Vacancy-assisted Ga migration in tungsten monocarbide (P-6m2, no. 187) (W-site substitutional–vacancy pair, vacancy also on the W site) was studied in r2SCAN, where its Q_Bader(Ga), lowest-energy state equals 1.15 e, its μ(Ga) in the lowest-energy state equals 0 Bohr magnetons, its relaxation volume in the lowest-energy state equals -1.6 Å³, its nearest gallium-carbon separation in the lowest-energy state equals 2.22 angstrom and its nearest gallium-tungsten separation in the lowest-energy state equals 2.75 angstrom. A surface Ga atom (bonded to 5 O; 1.7 Å below the adsorbate-free surface's top heavy atom) beside reacted HCl (split into Cl (on Ga) and H (on O)) on bare β-Ga2O3(010) (coverage 0.73 per nm²) was studied in r2SCAN on r2SCAN+rVV10 geometries (remark: the surface is metastable, as it has a lower form; other products may be lower), where its initial-state Bader charge of Ga (no core hole) equals 1.93 e and its final-state partial charge on Ga from Bader analysis, including the charge of the core hole equals 2.31 e.